Relaxed structures from a DFT study of a free-standing (100) film of 6 cation layers cut from antipolar orthorhombic (Pbca) Hf0.5Zr0.5O2; indexed on a 10.0 × 5.2 × 5.1 Å cell, Hf and Zr in alternate planes, with 2 NH3 taken up on each face per 27 Å² cell

They can include metastable forms, forms that only their symmetry keeps from distorting, and reference structures, such as a clean host or a free molecule. Many lattices were held, and may come from another functional. Learned potentials proposed many of the starting structures, and made any amorphous part.

A film (12 H, 6 Hf, 4 N, 24 O and 6 Zr atoms), relaxed in r2SCAN+rVV10:
52
Lattice="5.0634 0 0 0 5.2385 0 0 0 32" pbc="T T F"
H 4.209 2.478 7.012
H 1.682 0.133 7.101
H 4.756 1.069 7.751
H 2.193 1.561 7.83
N 4.664 2.081 7.823
N 2.123 0.547 7.912
H 3.053 0.113 8.04
H 0.516 2.539 7.954
O 1.997 3.315 8.886
O 4.537 4.559 8.881
Zr 3.758 2.92 9.842
Hf 1.222 4.946 9.885
O 2.524 1.205 10.726
O 0.01 1.396 10.713
O 0.012 3.888 11.278
O 2.529 3.955 11.284
Hf 1.285 2.4 12.136
Zr 3.812 0.207 12.152
O 0.66 0.667 13.099
O 3.177 1.98 13.075
O 0.673 3.277 13.892
O 3.191 4.607 13.921
Zr 3.823 2.798 14.841
Hf 1.293 5.038 14.848
O 0.002 1.239 15.768
O 2.515 1.36 15.766
O 2.536 3.858 16.232
O 0.023 3.98 16.234
Zr 3.778 0.179 17.158
Hf 1.245 2.419 17.151
O 1.866 0.659 18.109
O 4.41 1.989 18.078
O 1.878 3.287 18.901
O 4.424 4.6 18.925
Zr 3.788 2.827 19.847
Hf 1.252 5.02 19.864
O 0.009 1.337 20.715
O 2.525 1.27 20.721
O 0.013 3.826 21.274
O 2.527 4.017 21.287
Hf 1.316 2.328 22.115
Zr 3.842 0.302 22.157
O 0.54 0.697 23.114
O 3.063 1.94 23.119
H 4.549 2.735 23.96
H 2.023 5.16 24.048
N 0.416 3.169 24.087
H 2.846 3.69 24.249
H 0.345 4.183 24.167
N 2.939 4.702 24.177
H 0.856 2.756 24.899
H 3.395 5.098 24.988

A film (12 H, 6 Hf, 4 N, 24 O and 6 Zr atoms), relaxed in r2SCAN+rVV10:
52
Lattice="5.0634 0 0 0 5.2385 0 0 0 31.9" pbc="T T F"
H 4.141 2.74 7.021
H 2.019 0.008 7.136
H 4.802 1.28 7.454
H 2.142 1.546 7.737
N 4.668 2.246 7.731
H 0.527 2.691 7.838
N 2.159 0.561 7.975
H 3.687 5.154 8.438
O 4.458 4.625 8.831
O 1.976 3.31 8.886
Zr 3.711 2.831 9.815
Hf 1.276 5.016 9.777
O 2.528 1.227 10.718
O 0.01 1.372 10.666
O 5.062 3.869 11.164
O 2.53 3.978 11.235
Zr 3.833 0.185 12.115
Hf 1.272 2.424 12.08
O 0.663 0.674 13.049
O 3.182 1.987 13.027
O 0.663 3.293 13.83
O 3.192 4.614 13.882
Zr 3.817 2.796 14.791
Hf 1.291 5.048 14.799
O 0 1.243 15.717
O 2.509 1.364 15.721
O 2.53 3.863 16.183
O 0.021 3.984 16.18
Zr 3.776 0.176 17.11
Hf 1.239 2.429 17.101
O 4.401 1.995 18.019
O 1.867 0.674 18.071
O 1.867 3.294 18.852
O 4.412 4.607 18.874
Zr 3.761 2.805 19.786
Hf 1.258 5.044 19.821
O 2.531 1.25 20.737
O 0 1.36 20.666
O 0.002 3.847 21.183
O 2.52 3.992 21.235
Zr 3.882 0.213 22.086
Hf 1.254 2.397 22.123
O 0.554 0.691 23.015
O 3.134 2.006 23.071
H 3.907 2.535 23.463
N 0.369 3.18 23.925
H 2.001 0.071 24.06
H 0.386 4.165 24.163
N 2.924 4.865 24.169
H 2.791 3.899 24.445
H 0.511 2.628 24.764
H 3.45 0.122 24.879

A film (12 H, 6 Hf, 4 N, 24 O and 6 Zr atoms), relaxed in r2SCAN+rVV10:
52
Lattice="5.0634 0 0 0 5.2385 0 0 0 31.8" pbc="T T F"
H 3.544 2.324 7.02
H 0.885 0.522 7.119
H 2.522 0.359 7.319
H 0.015 2.4 7.459
N 1.669 0.72 7.73
N 4.197 1.957 7.707
H 1.757 1.739 7.845
H 4.238 0.274 8.259
O 1.922 3.36 8.799
O 4.447 4.686 8.782
Zr 3.722 2.858 9.654
Hf 1.261 4.986 9.773
O 2.546 1.24 10.566
O 0.018 1.405 10.595
O 0.003 3.894 11.072
O 2.53 3.989 11.173
Zr 3.834 0.21 12.012
Hf 1.283 2.434 11.985
O 0.679 0.675 12.947
O 3.18 1.988 12.927
O 0.667 3.296 13.73
O 3.206 4.623 13.788
Zr 3.823 2.805 14.692
Hf 1.3 5.054 14.7
O 0.007 1.248 15.617
O 2.516 1.371 15.622
O 2.537 3.867 16.085
O 0.029 3.988 16.08
Zr 3.784 0.182 17.009
Hf 1.245 2.433 17.003
O 4.407 2 17.919
O 1.874 0.678 17.971
O 1.873 3.299 18.753
O 4.418 4.612 18.774
Zr 3.766 2.81 19.688
Hf 1.263 5.049 19.72
O 2.536 1.256 20.638
O 0.005 1.365 20.566
O 0.007 3.852 21.083
O 2.525 3.998 21.136
Zr 3.887 0.22 21.986
Hf 1.259 2.403 22.024
O 0.559 0.698 22.915
O 3.139 2.012 22.971
H 3.911 2.541 23.363
N 0.375 3.187 23.825
H 2.008 0.079 23.963
H 0.392 4.173 24.061
N 2.929 4.871 24.069
H 2.795 3.904 24.344
H 0.516 2.636 24.665
H 3.458 0.125 24.78

A film (12 H, 6 Hf, 4 N, 24 O and 6 Zr atoms), relaxed in r2SCAN+rVV10:
52
Lattice="5.0634 0 0 0 5.2385 0 0 0 31.8" pbc="T T F"
H 4.136 2.743 6.988
H 2.017 0.013 7.102
H 4.8 1.283 7.42
H 2.14 1.55 7.704
N 4.665 2.249 7.696
H 0.524 2.696 7.802
N 2.157 0.565 7.941
H 3.686 5.157 8.403
O 4.457 4.628 8.796
O 1.976 3.314 8.85
Hf 1.274 5.019 9.742
Zr 3.709 2.834 9.78
O 0.008 1.375 10.632
O 2.526 1.229 10.684
O 5.061 3.872 11.129
O 2.528 3.981 11.2
Hf 1.27 2.426 12.047
Zr 3.831 0.187 12.081
O 0.66 0.678 13.018
O 3.179 1.99 12.992
O 0.66 3.296 13.797
O 3.189 4.616 13.848
Zr 3.816 2.797 14.755
Hf 1.288 5.05 14.77
O 5.059 1.246 15.688
O 2.51 1.366 15.686
O 2.53 3.862 16.149
O 0.018 3.983 16.151
Zr 3.772 0.177 17.075
Hf 1.24 2.429 17.074
O 1.854 0.658 18.017
O 4.409 1.984 18.008
O 1.864 3.286 18.824
O 4.41 4.602 18.846
Zr 3.796 2.807 19.779
Hf 1.228 5.043 19.77
O 2.516 1.255 20.636
O 0.014 1.355 20.697
O 0.01 3.851 21.196
O 2.519 4.008 21.169
Hf 1.352 2.402 22.014
Zr 3.779 0.234 22.128
O 0.651 0.636 23.028
O 3.105 1.953 22.972
H 1.413 0.135 23.472
H 4.561 2.603 23.966
N 2.922 4.715 23.978
N 0.437 3.019 24.063
H 2.921 3.731 24.22
H 0.336 3.987 24.348
H 3.089 0.03 24.812
H 0.949 2.506 24.771
